ZrLi (space group P4/nmm, no. 129) by r2SCAN → density of states within about 0.2 eV of the Fermi energy 0.798 states/eV per atom, mean Fermi velocity ⟨v_F⟩ 2.625 10⁵ m/s
(100) VWN2 surface (space group Imm2, no. 44), 7.0-Å-thick slab by r2SCAN+SOC → density of states within about 0.2 eV of the Fermi energy 0.505 states/eV per atom
NiAg3 (space group P4/mmm) by PBEsol → a-axis length 2.817 Å, c lattice constant 7.564 Å, crystal density 10.58 g/cm3, mean NN distance 2.677 Å, minimum distance between any two atoms 2.631 Å
GeSi2N4 (space group I-42d, no. 122), C incorporated on the N sublattice (CN), on 1 of 16 sublattice sites by HSE06@PBE → calculated HOMO-LUMO energy gap ΔE_HL 2.260 eV, net spin magnetisation per cell 1 μB, maximum site-projected spin moment 0.228 μB
Sc5MnAl2C2 (space group I4/mmm, no. 139) by r2SCAN → formation energy from the elements -0.61 eV/atom
Mo3Se5Te (space group Cm), sheet, 1 layer by HSE06@PBE → calculated E_g 1.87 eV
BeIBr (space group Ima2, no. 46) by SevenNet-l3i5+D3(BJ) (machine-learned potential) → E_mix (ref. BeBr2 and BeI2, both Ibam) 3.597 meV per atom
NbWS2Se2 (space group P-6m2, no. 187), neutral S on the Se site (SSe), 24-site supercell, all Δμ = 0 relative to the elemental phases by PBEsol (remark: doubtful: it includes the strain energy of another functional's geometry) → formation enthalpy -0.49 eV
PtNiSi2 (space group Pmc21), (010) surface, 5.9 Å film by PBE → work function φ 4.74 eV
(010) ordered Sn0.5Si0.5O2 surface (space group Pc, no. 7), 16.0-Å-thick slab by PBEsol → calculated E_g 2.68 eV
(10-10) NiAs-type SnCu surface, 7.1-Å-thick slab by PBEsol → work function φ 4.27 eV
Zr2NbCN2 (space group Imm2) by r2SCAN → density of states within about 0.4 eV of the Fermi energy 0.318 states/eV per atom